Calculated properties

- N2TiZr in P4/mmm: DFT-PBEsol density of states within about 0.2 eV of the Fermi level 0.399 states/eV per atom
- InBi5 in P-62m: DFT-PBEsol (remark: doubtful) density of states within about 0.2 eV of the Fermi level 0.573 states/eV per atom
- BiFeO3 in R3c, -0.5% biaxial strain in the (0001) plane: DFT-PBEsol (remark: not the ground state) density of states within about 0.2 eV of the Fermi level 0.583 states/eV per atom, spin polarisation near the Fermi level -64.14 %, largest spin moment on one atom 2.565 μB, energy relative to the unstrained cell 0.463 meV/atom, mean in-plane stress, positive in tension -1.348 GPa [expt.: unstrained BiFeO3 (perovskite, R3c): ordered moment = 3.7 μB (for Fe, neutron diffraction)]
- Ag2CuSn in Pmn21, +4.5% shear strain between [001] and [100]: DFT-PBEsol density of states within about 0.2 eV of the Fermi level 0.260 states/eV per atom, energy relative to the unstrained cell 3.807 meV/atom, shear stress 1.649 GPa
- rutile-type iridium dioxide, +1% biaxial strain in the (110) plane: DFT-PBE density of states within about 0.2 eV of the Fermi level 0.512 states/eV per atom, energy relative to the unstrained cell 4.383 meV/atom, mean in-plane stress, positive in tension 6.339 GPa
- rubidium graphite (RbC8) in P6/mmm, -1.5% biaxial strain in the (0001) plane: PBE+D3(BJ) (remark: doubtful) density of states within about 0.2 eV of the Fermi level 0.215 states/eV per atom
- Ge2Ga2S5 in P-3m1: DFT-PBE density of states within about 0.2 eV of the Fermi level 0.081 states/eV per atom
- TiNbSiGe in Pmm2, -1% biaxial strain in the (001) plane: r2SCAN+rVV10 density of states within about 0.2 eV of the Fermi level 0.473 states/eV per atom
- GeN4Si2Zn in I-4, -1% uniaxial strain along [001]: DFT-PBEsol (remark: doubtful) density of states within about 0.2 eV of the Fermi level 0.080 states/eV per atom
- NbSe3TeTi in P3m1, -0.75% biaxial strain in the (0001) plane: rev-vdW-DF2 density of states within about 0.2 eV of the Fermi level 0.834 states/eV per atom, energy relative to the unstrained cell 1.214 meV/atom, mean in-plane stress, positive in tension -1.137 GPa
- LuSn6Y in P4/mmm: PW91 density of states within about 0.2 eV of the Fermi level 0.515 states/eV per atom
- CuPt-ordered In2AsSb in R3m, +1.6% biaxial strain in the (11-20) plane, other dimensions held: DFT (LDA) (remark: doubtful) density of states within about 0.2 eV of the Fermi level 0.034 states/eV per atom
- Au2CoCu in C2/m, +2% biaxial strain in the (100) plane, other dimensions held: RPBE density of states within about 0.2 eV of the Fermi level 0.977 states/eV per atom, mean Fermi velocity 2.669 10⁵ m/s, spin polarisation near the Fermi level -71.19 %, largest spin moment on one atom 1.904 μB, energy relative to the unstrained cell 11.38 meV/atom, mean in-plane stress, positive in tension 5.513 GPa
- ScTe10V, free-standing 2D crystal, -1.6% biaxial strain in its plane: DFT-PBE density of states within about 0.2 eV of the Fermi level 0.392 states/eV per atom, spin polarisation near the Fermi level 34.58 %, largest spin moment on one atom 1.120 μB, energy relative to the unstrained cell 4.757 meV/atom, mean in-plane stress, positive in tension -1.073 N/m
- AgCoFePb in F-43m: DFT-r2SCAN (remark: doubtful) density of states within about 0.2 eV of the Fermi level 0.810 states/eV per atom, spin polarisation near the Fermi level -73.52 %
- S4TaW, free-standing 2D crystal, +1.5% biaxial strain in its plane: DFT-PBEsol density of states within about 0.2 eV of the Fermi level 0.392 states/eV per atom
- BrFe2Sb in R-3m: DFT-PBEsol density of states within about 0.2 eV of the Fermi level 1.366 states/eV per atom, mean Fermi velocity 2.020 10⁵ m/s, spin polarisation near the Fermi level -59.56 %, largest spin moment on one atom 2.392 μB
- NiPtRu2 in P3m1, -1.5% biaxial strain in the (0001) plane: DFT-PBEsol (remark: doubtful: the average over energy may be far from the value at the Fermi level itself, and can even change the other way) density of states within about 0.2 eV of the Fermi level 1.320 states/eV per atom
- CN3Nb2V2 in Imm2: DFT-r2SCAN density of states within about 0.2 eV of the Fermi level 0.496 states/eV per atom
- FeNiPt2 in P4/mmm: DFT (LDA) density of states within about 0.2 eV of the Fermi level 0.968 states/eV per atom, mean Fermi velocity 3.227 10⁵ m/s, spin polarisation near the Fermi level -52.81 %, largest spin moment on one atom 2.970 μB
- AlBP2 in C2/m: r2SCAN+rVV10 density of states within about 0.2 eV of the Fermi level 0.233 states/eV per atom
- B8MnMo in P2/m: WC density of states within about 0.2 eV of the Fermi level 0.146 states/eV per atom, spin polarisation near the Fermi level 17.95 %, largest spin moment on one atom 0.642 μB
- C2Nb2TaV in Cm, +3.6% uniaxial strain along [100], other dimensions held: DFT-PBEsol density of states within about 0.2 eV of the Fermi level 0.396 states/eV per atom
- GePdPt3Si3 in Pm, -0.8% biaxial strain in the (001) plane: RPBE density of states within about 0.2 eV of the Fermi level 0.275 states/eV per atom
- AlBiGaN in Pmm2: AM05 density of states within about 0.2 eV of the Fermi level 0.346 states/eV per atom, mean Fermi velocity 7.323 10⁵ m/s
- L10 FeNi, started as Cmmm: DFT-r2SCAN density of states within about 0.2 eV of the Fermi level 0.599 states/eV per atom, mean Fermi velocity 5.299 10⁵ m/s, spin polarisation near the Fermi level -56.91 %, largest spin moment on one atom 2.913 μB [expt.: Fe0.5Ni0.5 (alloy, Fm-3m): ordered moment = 2.54 μB (single crystal, for Fe, 300 K, disordered, neutron scattering)]
- CdCuO4Pb2 in Pmm2, at 6 GPa: r2SCAN+rVV10 density of states within about 0.2 eV of the Fermi level 0.047 states/eV per atom, spin polarisation near the Fermi level 46.68 %, largest spin moment on one atom 0.552 μB
- AuCuS4V2 in P-6m2: DFT-PBE density of states within about 0.2 eV of the Fermi level 0.485 states/eV per atom
- N3Sc2Y in P-3m1, +2% biaxial strain in the (10-10) plane, other dimensions held: DFT-PBEsol density of states within about 0.2 eV of the Fermi level 0.025 states/eV per atom, energy relative to the unstrained cell 13.90 meV/atom, mean in-plane stress, positive in tension 8.927 GPa
- alpha-Zr in P63/mmc, +3% biaxial strain in the (10-10) plane, other dimensions held: DFT-r2SCAN density of states within about 0.2 eV of the Fermi level 0.906 states/eV per atom, energy relative to the unstrained cell 28.23 meV/atom, mean in-plane stress, positive in tension 6.158 GPa
- AsGeMgP in R3m: vdW-DF-cx density of states within about 0.2 eV of the Fermi level 0.342 states/eV per atom
- Ga3Lu in Pm-3m: DFT-r2SCAN density of states within about 0.2 eV of the Fermi level 0.359 states/eV per atom, mean Fermi velocity 8.247 10⁵ m/s